We ran GGA-PBEsol on Nb$_{2}$TiVS$_{8}$ (Cm) (+3% biaxial (001) strain at constant perpendicular cell length) and found that its total magnetic moment per atom is 0.1 μB/atom.
As measured, HfN (Fm-3m) has a bulk modulus of 306 GPa (rock salt, from single-crystal elastic constants). When rocksalt hafnium(III) nitride (Fm-3m) is calculated with GGA-PBE, the B$_{0}$ is 273 GPa.
When dipotassium triselenide (Cmc2$_{1}$) is calculated with PBE+D3(BJ), the minimum optical phonon frequency ω$_{min}$ at the Γ point (imaginary modes negative) is 52.90 cm-1.
We ran AM05 on Mg$_{2}$TiGeO$_{6}$ (R3) and found that its effective mass of electrons is 1.31 mₑ.